{"compound": "Si0.5Ge0.5(100)-(2×1), with one H on each dimer atom, then modified (added HF: 3.3 per nm²)", "system": "recoil ejection of GeHSiF3 from the surface, kick along the outward normal to the group GeHSiF3 as a whole, which has 2 Ge-Ge bonds to the surface and whose Ge lies 3.13 Å below the highest atom, 1.22 nm² cell at 0 K, one trajectory after a recoil of 6.279 eV", "method": "r2SCAN molecular dynamics", "Ek of GeHSiF3 normal to the surface (t = 19.3 fs) [eV]": 5.53, "Ek of GeHSiF3 normal to the surface (t = 40.3 fs) [eV]": 4.10, "Ek of GeHSiF3 normal to the surface (t = 64.3 fs) [eV]": 2.68, "Ek of GeHSiF3 normal to the surface (t = 95.8 fs) [eV]": 1.40, "Ek of GeHSiF3 normal to the surface (t = 143.8 fs) [eV]": 0.55, "Ek of GeHSiF3 normal to the surface (t = 224.8 fs) [eV]": 0.25}